Simulation summary

Crystal  Symmetry  System  Theory  CBM depth below vacuum [eV]  expt.
AcHO2  P21  (100) surface, 17.0 Å film  optB86b-vdW  1.77  -
BaSrSi  Pnma  (100) surface, 12.6 Å film  r²SCAN  1.50  -
CsCaBr3  Cmcm  (100) surface, 4.3 Å film  PBEsol  2.56  -
AlCl3  -  Pb replacing Al in a sheet, substitution level 1/8  r2SCAN+rVV10  6.63  -
K2PtH4  P42/mnm  (100) surface, 13.9 Å film  r²SCAN  1.57  -
SrSbO2Cl(010) surface  P2_1/m  12.5 Å thick film  PBEsol  2.10  -
HfO2(101) surface  P4_2/nmc  5.8 Å thick film  r²SCAN  2.14  HfO2 (phase not stated): electron affinity = 2.5 eV
CsSnF3(010) surface  Pnma  6.8 Å thick film  PBEsol  1.84  -